As measured, Eu (bcc, Im-3m) has an ordered moment of 5.9 μB (for Eu, neutron diffraction).
Task: estimate the r²SCANh result for Eu (space group Im-3m).
Answer: Eu spin moment 7.33 μB

Task: estimate the r²SCAN+D3 result for KEuSiS4 (space group No. 4).
Answer: Eu spin moment 6.34 μB